Calculated properties

amorphous SiO2 with 4.1 OH per nm², etch step (*O)2SiF2 + HCl(g) + NH3(g) → (*O)SiClF2 + *OH + NH3(g) (HCl breaking the Si-O back bond, with NH3 as the proton's relay; once the site has reacted with 1 HF), at the Si that starts bonded to F at 1.57, F at 1.58, O at 1.60 and O at 1.61 Å, whose 1.61 Å bond breaks, 1.45 nm² cell
functional: HSE06-D3(BJ)//r2SCAN+rVV10 with a CCSD(T) cluster correction
remark: r2SCAN+rVV10 missed its lab check on barriers; a higher saddle may lie on the way; a proton is already shared or passed in the adsorbed state; one patch of a glass that a learned potential made; one site of one small amorphous model; the saddle covers only a later part of the step; the surface is metastable, as it has a lower form
activation energy from the adsorbed state: 1.44 eV
overall E_a (max. rise from any state to a later one, incl. desorption): 1.90 eV

Si(100)-2×1 fully terminated by H–Si–Si–H dimers, reaction Si-H* + InCp → Si-In* + CpH (ligand exchange on a hydrogen-ended surface), A_cell = 1.18 nm²
functional: RPBE//r2SCAN+rVV10
remark: not checked against measurements
activation energy from the adsorbed state: 1.38 eV
ΔE‡ relative to separated reactants: 1.62 eV
reverse energy barrier from the product state before desorption: 0.77 eV
overall E_a (max. rise from any state to a later state, incl. desorption): 1.62 eV

otherwise Cl-terminated Ge(001)-(2×1), reaction Si3H8(g) → Si2H5* + SiH3* (dissociative adsorption) at the two atoms of one dimer (bare Ge and bare Ge), in-plane supercell area 2.56 nm²
functional: RPBE//r2SCAN+rVV10
remark: r2SCAN+rVV10 missed its lab check on barriers; one fragment hasn't reached its own site
activation energy from the adsorbed state: 0.81 eV